Simulation summary

compound & space group & case & functional & remark & result \\
\hline
BaY₂NiO₅ & Immm, #71 & (100) surface plane, 3.7 Å thick film & HISS & not the ground state & largest spin moment on one atom 1.721 μB \\
Y₃Ag₈ & C2/m, #12 & (100) surface plane, 9.1 Å thick film & DFT (PBEsol) & - & work function 3.77 eV \\
V7Rh & Im-3m & neutral V-on-Rh antisite, 32-atom cell, Rh-rich & PET-MAD-S 1.6 (machine-learned potential) & - & defect formation energy 1.38 eV \\
ordered In₀.₂₅Ga₀.₂₅Al₀.₅N & Amm2, #38 & neutral In vacancy (V_In), calculated in a cell of 32 atoms & DFT (r2SCAN) & - & net spin moment of the cell 3 μB; largest spin moment on one atom 0.625 μB \\
RbAg₂PS₂Se₂ & C2, #5 & neutral Se-on-S antisite (Se_S), relative to the pure elements, supercell of 32 atoms & DFT-LDA & doubtful: it includes the strain energy of another functional's geometry & defect formation energy 0.46 eV \\
TaMnPt2 & I4/mmm & (100) surface, 3.9 Å film & DFT (r2SCAN) & doubtful & density of states within about 0.2 eV of the Fermi level 0.666 states/eV per atom \\
Pd₆B & C2/c, #15 & neutral B self-interstitial (Bᵢ), B-rich limit, 42-atom supercell & DFT (r2SCAN) & - & defect formation energy -0.81 eV \\
chalcopyrite copper gallium sulfide & - & Sb substituting for S (Sb_S), sublattice concentration 1/16 & DFT (PBEsol) & doubtful & net spin moment of the cell 0.102 μB; largest spin moment on one atom 0.018 μB \\